Computed values

We ran r2SCAN meta-GGA on Zn migration by the interstitial mechanism in rhombohedral LaAlO3 (R-3c) (path: the lowest for long-range travel, charge +2) (remark: rough, as the host's stress is far from linear; it may have changed its form; not checked against measurements) and found that its migration energy at +1% strain under uniaxial stress along [100], most favorable orientation is 0.908 eV.